First-principles data

Q: What does SevenNet-0 (machine-learned potential) give for BaCaO6TiZr (space group P4mm, tetragonal)?
A: The lowest optical phonon at the zone centre (negative if imaginary) is 40.05 cm⁻¹.